Simulation summary

## W2MoReSe8 (Pmm2)
LDA results
DOS near EF (about ±0.4 eV): 0.237 states/eV per atom

## WTi₃S₃Se₅ (Pm), (001) biaxial strain, ε = +1.5%
PBE+D3(BJ) results
DOS near EF (about ±0.4 eV): 0.538 states/eV per atom
energy relative to the unstrained structure: 4.444 meV atom⁻¹
average in-plane stress (tensile positive): 2.646 GPa

## Ru₂CoNiSi₈ (C2/m), (001) biaxial strain, ε = +2%
r²SCAN results
DOS near EF (about ±0.4 eV): 0.194 states/eV per atom
energy relative to the unstrained structure: 9.256 meV atom⁻¹
average in-plane stress (tensile positive): 5.510 GPa

## La2Ni4Zn3Ge3 (P6/mmm), -1.2% biaxial strain in the (0001) plane
GGA-PBE results
DOS near EF (about ±0.4 eV): 0.521 states/eV per atom